## SiO2, lattice Si atom given an initial recoil energy, α-quartz lattice, CN = 4 (O), N_atoms = 180, T = 0 K, angle of recoil to [0001] ≈ 3°, to an outward bond vector = 42°, impact parameter b = 0.9 Å for O at 4.3 Å along the recoil direction, E_PKA = 46.9 eV, single run
r2SCAN molecular dynamics results
final number of oxygen vacancies (V_O): 0.00
final number of silicon vacancies (V_Si): 1
final count of defect atoms (interstitials + shifted atoms + antisites): 7
like-atom replacement count: 0.00
final distance of the primary recoil atom from its original lattice site: 4.9 Å